1. cubic C (carbon) (space group No. 227), B replacing C at the coherent twin interface with (111) twin plane, q = 0, including its carrier, as in heavily doped material: HSE06 on r2SCAN geometries (remark: not checked against measurements) segregation energy (on the site nearest the fault plane, negative if bound) -0.123 eV
2. hexagonal AlN (aluminum nitride) (space group No. 186), Mn substituting for Al at the I1 intrinsic stacking fault on (0001), net charge -1 e: DFT (r2SCAN) (remark: not checked against measurements) segregation energy (on the site nearest the fault plane, negative if bound, from the side of the polar fault on which the guest's energy is lower) 0.108 eV, segregation energy (on the lowest site near the fault, negative if bound, from the side of the polar fault on which the guest's energy is lower) -0.046 eV